BEEF-vdW gives the (110) surface of ScTiNi2 (space group P4/mmm) (6.4 Å film) an E_vac − EF of 3.76 eV. HSE06 hybrid DFT predicts that the (001) surface of Hf6CuZn5 (space group Immm) (20.7 Å slab) has an E_vac − EF of 4.41 eV. DFT (PBEsol) gives the (100) surface of CrIr (space group Pmma) (10.4 Å slab) an E_vac − EF of 5.07 eV. N12 predicts that the (100) surface of SrPtCuAs2 (space group P4/nmm) (4.3 Å film) has an E_vac − EF of 3.28 eV. DFT (PBEsol) gives the (100) surface of NbRuNiAl (space group I-4m2) (8.0 Å slab) an E_vac − EF of 4.42 eV. optPBE-vdW predicts that the (100) surface of ZrPt7Si2 (space group I4/mmm) (6.0 Å slab) has an E_vac − EF of 5.22 eV. HISS predicts that the (110) surface of ordered Hf0.6Zr0.4C (space group I4/mmm) (9.3 Å slab) has an E_vac − EF of 4.16 eV. HISS predicts that the (100) surface of V5GaAl2 (space group I4/mmm) (9.1 Å slab) has an E_vac − EF of 4.42 eV. DFT (PBEsol) gives the (110) surface of Ti2NbC (space group C2/m) (10.3 Å film) an E_vac − EF of 3.38 eV. DFT (PBEsol) gives the (10-11) surface of μ-Nb7Fe6 (4.2 Å slab) an E_vac − EF of 4.06 eV. HSE06 hybrid DFT predicts that the (110) surface of Ti2W (space group I4/mmm) (6.8 Å slab) has an E_vac − EF of 4.70 eV. r²SCAN+SOC gives the (0001) surface of RhPt4 (space group R-3m) (11.2 Å slab) an E_vac − EF of 5.62 eV. DFT (PBEsol) predicts that the (100) surface of InGeTe3 (space group P2_1/m) (11.1 Å slab) has an E_vac − EF of 4.72 eV. WC predicts that a (10-11)-oriented film of Ni2AuIn4 (thickness ≈ 7 Å, indices referred to the ordered cell, Sn substituted for the outermost In) has an E_vac − EF of 4.12 eV. r2SCAN meta-GGA gives the (010) surface of Sc3FeC4 (space group Immm) (4.3 Å slab) an E_vac − EF of 3.47 eV. r2SCAN meta-GGA gives the (010) surface of ordered Sn0.25Ge0.75 (space group Imm2) (d_slab = 13.7 Å, hydrogen termination) an E_vac − EF of 4.33 eV. DFT (PBEsol) predicts that the (100) surface of Zr3Cr2N5 (space group C2/m) (17.5 Å film) has an E_vac − EF of 4.48 eV. DFT (PBEsol) gives the (100) surface of CuAsTe3 (space group Cmc2_1) (8.5 Å slab) (remark: doubtful) an E_vac − EF of 4.54 eV. HSE06 hybrid DFT predicts that the (100) surface of Ti2WGe2 (space group P4/mbm) (13.2 Å slab) has an E_vac − EF of 4.38 eV. HSE06 hybrid DFT gives the (110) surface of Y4HfRh5 (space group P4/mmm) (4.7 Å slab) an E_vac − EF of 3.34 eV. HSEsol predicts that the (010) surface of LiAuP2 (space group C2/m) (14.5 Å film) has an E_vac − EF of 5.16 eV. HSE06 hybrid DFT gives the (100) surface of Zr4TaC4 (space group I4/m) (14.5 Å slab) an E_vac − EF of 3.19 eV. HLE16 predicts that the (010) surface of FeAsSe (space group P2_1/c) (8.7 Å slab) has an E_vac − EF of 5.73 eV. HSE03 gives the (0001) surface of Ag8Cu (space group P-31m) (20.8 Å slab) an E_vac − EF of 4.25 eV.